crystal, case, theory, remark, result
"Si-Si back-bond oxidation of edge SiHF-Si on an H-saturated Si10 cluster mimicking a (100) silicon face, by H2O2 and HF in water", "3 additional explicit water molecules, 1 M preassociated etchant, stepwise oxidation", ωB97M-V/SMD//B3LYP-D4, this method missed its lab check, largest free energy barrier at 25 °C measured from the reactants or any preceding minimum 69.7 kJ/mol; log10 of the per-bond transition state theory rate in s⁻¹ at 25 °C with 1 M preformed etchant complex 0.6
the aqueous cleavage of the Si-N bond of SiF3-NHSi(NH2)3 (a cluster model of silicon nitride) by HF, "3 further explicit waters, etchant at 1 mol/L, associative path", ωB97M-V/SMD//B3LYP-D4, "this method missed its lab check; another path, with a much lower barrier, may be taken instead; ωB97M-V's Si-N barriers are far below those from measured etch rates", largest free energy barrier at 25 °C measured from the reactants or any preceding minimum 49.6 kJ/mol; lg(k/s⁻¹) per bond from Eyring theory at 25 °C and c(etchant) = 1 mol/L 4.1
aqueous cleavage of the Si-O bond of Si(OH)3-OPO(OH)2 (a cluster model of phosphosilicate glass) by OH⁻ with N(CH3)4⁺, "explicit solvation by 3 extra waters, 1 molar etchant in preassociated form, associative channel, distinct from the lowest channel identified", ωB97M-V/C-PCM//B3LYP-D4, this method missed its lab check, largest free energy barrier at 25 °C measured from the reactants or any preceding minimum 53.0 kJ/mol
Ge-Ge bond cleavage by HF in the germanium cluster model Ge(GeH3)(OH)2-GeH3 in water, "6 additional explicit H₂O, etchant at 1 mol L⁻¹, alternative pathway (direct, no adduct) rather than the lowest found", ωB97M-V/SMD//B3LYP-D4, this method missed its lab check; ωB97M-V's barriers for Ge and SiGe are far above those from measured etch rates, largest free energy barrier at 25 °C measured from the reactants or any preceding minimum 127.2 kJ/mol
Si–Ge bond cleavage in SiH(GeH3)(OH)-GeH3 (a cluster model of SiGe) by HF together with H3O⁺ in aqueous solution, "1 M pre-complexed etchant, +3 explicit H2O, associative route", ωB97M-V/C-PCM//B3LYP-D4, this method missed its lab check; ωB97M-V's barriers for Ge and SiGe are far above those from measured etch rates, largest free energy barrier at 25 °C measured from the reactants or any preceding minimum 117.0 kJ/mol; log10 of the per-bond transition state theory rate in s⁻¹ at 25 °C with 1 M preformed etchant complex -7.7
oxidation by H2O2(aq) combined with F⁻ of the silicon-germanium bond in the Si(GeH3)3-GeH3 cluster used to model SiGe, "3 additional explicit water molecules, 1 M preassociated etchant, stepwise oxidation", PBE0-D3(BJ)/SMD//B3LYP-D4, this method missed its lab check; ωB97M-V's barriers for Ge and SiGe are far above those from measured etch rates, largest free energy barrier at 25 °C measured from the reactants or any preceding minimum 107.6 kJ/mol; log10 of the per-bond transition state theory rate in s⁻¹ at 25 °C with 1 M preformed etchant complex -6.1
the aqueous cleavage of the Si-N bond of Si(CH3)(OH)2-NHSiH3 (a cluster model of SiCN) by HF2⁻ with NH4⁺, "3 further explicit waters, etchant at 1 mol/L, its parts already together, an alternative to the lowest path found, associative path", PBE0-D3(BJ)/SMD//B3LYP-D4, this method missed its lab check; ωB97M-V's Si-N barriers are far below those from measured etch rates, largest free energy barrier at 25 °C measured from the reactants or any preceding minimum 67.3 kJ/mol
Si–N bond cleavage by aqueous H2F3⁻ in the silicon nitride cluster model Si(NH2)2(OH)-NH2, "explicit solvation by 3 further H2O, 1 mol/L etchant, second pathway other than the lowest identified, proceeding associatively", LC-ωPBE-D3(BJ)/SMD//B3LYP-D4, this method missed its lab check; ωB97M-V's Si-N barriers are far below those from measured etch rates, largest free energy barrier at 25 °C measured from the reactants or any preceding minimum 36.7 kJ/mol
the aqueous cleavage of the Zr-N bond of Zr(OH)3-NHZr(OH)3 (a cluster model of the oxidised surface of a nitride of Zr) by HF2⁻, "3 further explicit waters, etchant at 1 mol/L, a path on which the metal first binds the new group", PBE0-D3(BJ)/SMD//B3LYP-D4, "this method missed its lab check; the metal has fewer neighbors than in many solids, so may react far more easily than its film; the metal may hold too few waters; ωB97M-V's barriers on metals are below measured ones; forms with a further bridge, which can be much lower, were left out", largest free energy barrier at 25 °C measured from the reactants or any preceding minimum 61.3 kJ/mol; lg(k/s⁻¹) per bond from Eyring theory at 25 °C and c(etchant) = 1 mol/L 2.1
H3PO4-mediated Zn–Se bond scission in the ZnSe model cluster Zn(OH)(H2O)2-SeH in water, "3 additional explicit water molecules, 1 M etchant, pathway in which the metal first binds the incoming group", ωB97M-V/C-PCM//B3LYP-D4, "this method missed its lab check; the metal has fewer neighbors than in many solids, so may react far more easily than its film; the metal may hold too few waters; ωB97M-V's barriers on metals are below measured ones", largest free energy barrier at 25 °C measured from the reactants or any preceding minimum 46.7 kJ/mol; lg(k/s⁻¹) per bond from Eyring theory at 25 °C and c(etchant) = 1 mol/L 4.6
the aqueous cleavage of the Hf-O bond of Hf(OH)3-OHf(OH)3 (a cluster model of HfO2) by acid hydrolysis with H3O⁺, "2 further explicit waters, etchant at 1 mol/L, hydrolysis", r²SCAN-D4/SMD//B3LYP-D4, "this method missed its lab check; the metal has fewer neighbors than in many solids, so may react far more easily than its film; the metal may hold too few waters; ωB97M-V's barriers on metals are below measured ones; forms with a further bridge, which can be much lower, were left out", largest free energy barrier at 25 °C measured from the reactants or any preceding minimum 52.9 kJ/mol; lg(k/s⁻¹) per bond from Eyring theory at 25 °C and c(etchant) = 1 mol/L 3.5
B–O bond breaking by OH⁻(aq) in the B(OH)2-OSi(OH)3 cluster model of borosilicate glass, "explicit solvation by 6 further H2O, 1 mol dm⁻³ etchant, by an associative mechanism", LC-ωPBE-D3(BJ)/SMD//B3LYP-D4, this method missed its lab check, largest free energy barrier at 25 °C measured from the reactants or any preceding minimum 46.1 kJ/mol; lg(k/s⁻¹) per bond from Eyring theory at 25 °C and c(etchant) = 1 mol/L 4.7
reaction of the SiO2 model cluster Si(OSiH3)(OH)F-OSiH3 with two molecules of HF in water that breaks the Si–O bond, "1 M pre-complexed etchant, +3 explicit H2O, associative route", LC-ωPBE-D3(BJ)/SMD//B3LYP-D4, this method missed its lab check, largest free energy barrier at 25 °C measured from the reactants or any preceding minimum 53.8 kJ/mol; log10 of the per-bond transition state theory rate in s⁻¹ at 25 °C with 1 M preformed etchant complex 3.4
H3PO4-mediated Si–Ge bond hydrolysis in Si(OH)3–GeH3 (SiGe cluster model) in water, "associative alternative to the lowest reaction path identified, at 1 M etchant with 3 more explicit waters", LC-ωPBE-D3(BJ)/SMD//B3LYP-D4, this method missed its lab check; ωB97M-V's barriers for Ge and SiGe are far above those from measured etch rates, largest free energy barrier at 25 °C measured from the reactants or any preceding minimum 109.3 kJ/mol
aqueous cleavage of the Si-O bond of Si(C(CH3)3)(OH)2-OSiH3 (a cluster model of a low-k film or a silane's monolayer) by water (helped by H3PO4), "explicit solvation by 3 further H2O, 1 mol dm⁻³ etchant, by an associative mechanism", PBE0-D3(BJ)/SMD//B3LYP-D4, this method missed its lab check, largest free energy barrier at 25 °C measured from the reactants or any preceding minimum 118.4 kJ/mol; lg(k/s⁻¹) per bond from Eyring theory at 25 °C and c(etchant) = 1 mol/L -7.9
"the aqueous cleavage of the Ge-Ge bond of GeH2-Ge on an edge of a ten-atom cage cut from germanium and capped with H, as on a (100) face (a cluster model of germanium) by HF", "3 further explicit waters, etchant at 1 mol/L, direct path with no adduct", LC-ωPBE-D3(BJ)/SMD//B3LYP-D4, this method missed its lab check; ωB97M-V's barriers for Ge and SiGe are far above those from measured etch rates, largest free energy barrier at 25 °C measured from the reactants or any preceding minimum 176.5 kJ/mol; lg(k/s⁻¹) per bond from Eyring theory at 25 °C and c(etchant) = 1 mol/L -18.1